DFT results

We ran r²SCAN on r²SCAN+rVV10 geometries on an O atom (in CHO2; bonded to C, and to Hf of the surface) of reacted HCOOH (split into CHO2 (on Hf) and H (on N)) on aminated (001)-oriented monoclinic HfO2 with surface densities of 3.8 nm⁻² for bridging NH2 and 3.8 nm⁻² for bridging OH (coverage 0.95 per nm²) (remark: the surface is metastable, as it has a lower form; other products may be lower) and found that its Bader charge on O in the ground state is -1.22 e, its Bader atomic charge q(O) in the core-hole final state, hole charge counted is -0.70 e and its Bader electron gain ΔN of the adsorbate in response to core ionization (overestimates the transferred charge) is 0.22.